When copper iron oxide (Cu2Fe2O3) (I41/amd) is calculated with PBE+U, the formation energy is -1.08 eV/atom.